r2SCAN+rVV10//rev-vdW-DF2 gives the dissociation step *Ru(CO)₄ → *Ru(CO)₃ + *CO on O/Ru(0001) with 5.9 O atoms per nm² already on the surface (surface cell area 1.02 nm²) (remark: the same calculation in rev-vdW-DF2 missed its lab check on clean surfaces' barriers; the layer rearranges into a higher form than its reference, and a lower one may exist) a barrier height from the adsorbed reactant to the transition state of 0.20 eV and a TS energy vs. gas-phase reactant of -3.35 eV. RPBE//rev-vdW-DF2 predicts that splitting of chemisorbed CH₂C into adsorbed CHC and a hydrogen adatom on Al-terminated Ni₂Al₃(101̄1) has a barrier height from the adsorbed reactant to the transition state of 1.70 eV. optB88-vdW//rev-vdW-DF2 predicts that H loss from SiHCl₃* to give SiCl₃* and H* on the Si-terminated (110) facet of Mo₃Si already carrying 11.8 N adatoms per nm² (surface cell area 1.35 nm²) (remark: the same calculation in rev-vdW-DF2 missed its lab check on clean surfaces' barriers; the surface itself rearranges; the layer rearranges into a lower form than its reference; the layer has a lower arrangement that the search missed; counts from the reactant's rearranged layer; may include a further rebuilding of the surface) has a barrier height from the adsorbed reactant to the transition state of 0.57 eV. rev-vdW-DF2 predicts that the H₂(a) → 2 H(a) step on a NiAl(100) slab with Al termination (remark: this method missed its lab check) has a barrier height from the adsorbed reactant to the transition state of 0.20 eV and a TS energy vs. gas-phase reactant of 0.16 eV. RPBE//rev-vdW-DF2 gives CH₃CHCH₂* scission to CH₂CHCH₂* + H* on Si-terminated IrSi (011) (axis convention b < a < c) precovered by 5.1 Cl nm⁻² (surface cell area 1.57 nm²) (remark: the layer rearranges into a higher form than its reference, and a lower one may exist; the reactant is unbound in this method, so this means little) a barrier height from the adsorbed reactant to the transition state of 0.55 eV. rev-vdW-DF2 gives the reaction Al(CH3)Cl2* → AlCl2* + CH3* on Al/Ru-terminated RuAl(110) (remark: this method missed its lab check) a barrier height from the adsorbed reactant to the transition state of 0.31 eV and a TS energy vs. gas-phase reactant of -1.82 eV. rev-vdW-DF2 predicts that the bond scission of adsorbed NH₂ that gives NH* and H* on rhodium (100) (remark: this method missed its lab check) has a barrier height from the adsorbed reactant to the transition state of 1.12 eV. optB88-vdW//rev-vdW-DF2 gives HF* → F* + H* on Co/Si-terminated CoSi₂(110) (remark: the same calculation in rev-vdW-DF2 missed its lab check) a barrier height from the adsorbed reactant to the transition state of 0.39 eV and a TS energy vs. gas-phase reactant of 0.16 eV. rev-vdW-DF2 gives the step in which adsorbed cyclo[C(CH₂CH₃)(SiCl₂)CHCHCHCH] gives up Cl to the mixed Ni/Si-terminated NiSi(010) surface (axes b < a < c), leaving cyclo[C(CH₂CH₃)(SiCl)CHCHCHCH]* (remark: this method missed its lab check; the saddle has no imaginary mode on a rigid slab) a barrier height from the adsorbed reactant to the transition state of 0.31 eV. r2SCAN+rVV10//rev-vdW-DF2 gives the reaction Co(CO)3(NO)* → Co(CO)2(NO)* + CO* on Co/Si-terminated CoSi(100) precovered with 6.8 Cl per nm² (1.17 nm² cell) (remark: the same calculation in rev-vdW-DF2 missed its lab check on clean surfaces' barriers; the surface itself rearranges; a bond is so stretched that an adsorbate may be little more than its pieces; the layer rearranges into a higher form than its reference, and a lower one may exist; the slab's lower magnetic state isn't used) a barrier height from the adsorbed reactant to the transition state of 1.40 eV. optB88-vdW//rev-vdW-DF2 predicts that MoCl₄* dissociation to MoCl₃* + Cl* on Si/Mo(321) with 5.4 Si atoms/nm² (surface cell area 1.11 nm²) (remark: the same calculation in rev-vdW-DF2 missed its lab check on clean surfaces' barriers; it may split as it lands) has a barrier height from the adsorbed reactant to the transition state of 0.04 eV. optB88-vdW//rev-vdW-DF2 gives the reaction Si2H6* → 2 SiH3* on Ru/Si-terminated CsCl-type RuSi(110) precovered with 3.1 PF3 per nm² (surface cell area 0.97 nm²) (remark: the same calculation in rev-vdW-DF2 missed its lab check on clean surfaces' barriers; an adsorbate has partly split; it may split as it lands; the barrier may be too low, as DFT didn't follow the whole path) a barrier height from the adsorbed reactant to the transition state of 0.95 eV. optB88-vdW//rev-vdW-DF2 gives the reaction Zn(C2H5)2* → Zn(C2H5)* + C2H5* on Ir(111) precovered with 1.9 hfac per nm² (1.61 nm² cell, hfac: hexafluoroacetylacetonate) (remark: the same calculation in rev-vdW-DF2 missed its lab check on clean surfaces' barriers; further bonds break past the saddle; the top lies below the separated reactants or products) a barrier height from the adsorbed reactant to the transition state of -0.01 eV and a TS energy vs. gas-phase reactant of -1.90 eV. RPBE//rev-vdW-DF2 gives the CuI* → Cu* + I* step on aluminum-terminated θ-CuAl₂(001) carrying an extra 15.7 adsorbed Al per nm² (surface cell area 1.46 nm²) (remark: the surface itself rearranges; it may split as it lands) a barrier height from the adsorbed reactant to the transition state of 0.00 eV. RPBE//rev-vdW-DF2 predicts that the reaction Al(CH3CH(CH2)CH3)(N(CH3)2)* → Al(N(CH3)2)* + CH3CH(CH2)CH3* on Al-terminated D023-ZrAl3(110) has a barrier height from the adsorbed reactant to the transition state of 0.86 eV. optB88-vdW//rev-vdW-DF2 gives the reaction AlCl3* → AlCl2* + Cl* on Al-terminated Al3Ta(110) precovered with 17.2 Al per nm² (1.4 nm² cell) (remark: the same calculation in rev-vdW-DF2 missed its lab check on clean surfaces' barriers; the saddle has no imaginary mode on a rigid slab) a barrier height from the adsorbed reactant to the transition state of 0.18 eV, a TS energy vs. gas-phase reactant of -1.04 eV and a ΔΔE_TS (covered − clean, each vs. gas phase) of 0.72 eV. optB88-vdW//rev-vdW-DF2 predicts that the reaction CH3CHC* → CH2CHC* + H* on Pt(111) (remark: the same calculation in rev-vdW-DF2 missed its lab check) has a barrier height from the adsorbed reactant to the transition state of 0.95 eV. r2SCAN+rVV10//rev-vdW-DF2 predicts that the formation of SiClI* and an adsorbed iodine atom from SiClI₂* on silicon-terminated C49-type TiSi₂(021) (Miller indices for a < c < b) (remark: the same calculation in rev-vdW-DF2 missed its lab check; the surface itself rearranges; an adsorbate has partly split; further bonds break past the saddle) has a barrier height from the adsorbed reactant to the transition state of 0.12 eV. optB88-vdW//rev-vdW-DF2 gives SiI₂N(CH₃)₂* dissociation into N(CH₃)₂* and SiI₂* on the Si/Ti-terminated Ti₅Si₃(0001) surface (remark: the same calculation in rev-vdW-DF2 missed its lab check; the program warned about an electronic state) a barrier height from the adsorbed reactant to the transition state of 1.22 eV. optB88-vdW//rev-vdW-DF2 gives the CH₄* → CH₃* + H* step on NbSi₂(101̄2) with Si termination and 7.8 CH₃ per nm² preadsorbed (surface cell area 1.53 nm²) (remark: the same calculation in rev-vdW-DF2 missed its lab check on clean surfaces' barriers; the surface itself rearranges; may include a further rebuilding of the surface) a barrier height from the adsorbed reactant to the transition state of 1.29 eV, a TS energy vs. gas-phase reactant of 1.09 eV and a ΔΔE_TS (covered − clean, each vs. gas phase) of 0.09 eV. optB88-vdW//rev-vdW-DF2 gives the reaction NiCp(NO)* → Ni(NO)* + (Cp)* on Si-terminated NiSi2(111) precovered with 7.8 H per nm² (1.15 nm² cell) (remark: the same calculation in rev-vdW-DF2 missed its lab check on clean surfaces' barriers; the layer rearranges into a higher form than its reference, and a lower one may exist; the path may rise further; only an estimate, as no saddle converged) a barrier height from the adsorbed reactant to the transition state of 1.34 eV and a TS energy vs. gas-phase reactant of 0.74 eV. optB88-vdW//rev-vdW-DF2 gives the reaction MoI4* → MoI3* + I* on Si-terminated tetragonal MoSi2(112) precovered with 4.0 N(CH3)2 per nm² (1.24 nm² cell) (remark: the same calculation in rev-vdW-DF2 missed its lab check on clean surfaces' barriers; it may split as it lands; the saddle has no imaginary mode on a rigid slab; the layer rearranges into a higher form than its reference, and a lower one may exist) a barrier height from the adsorbed reactant to the transition state of 0.97 eV. optB88-vdW//rev-vdW-DF2 predicts that the Ta(CH₃)₃Cl–Cl bond-breaking step Ta(CH₃)₃Cl₂* → Ta(CH₃)₃Cl* + Cl* on Si-terminated TaSi₂(101̄2) with 3.9 N(CH₃)₂ nm⁻² preadsorbed (surface cell area 1.53 nm²) (remark: the same calculation in rev-vdW-DF2 missed its lab check on clean surfaces' barriers) has a barrier height from the adsorbed reactant to the transition state of 1.38 eV and a TS energy vs. gas-phase reactant of 0.70 eV. rev-vdW-DF2 gives splitting of chemisorbed SiH₂I into adsorbed SiH₂ and an iodine adatom on Si-terminated Mo₅Si₃(110) (remark: this method missed its lab check) a barrier height from the adsorbed reactant to the transition state of 0.41 eV.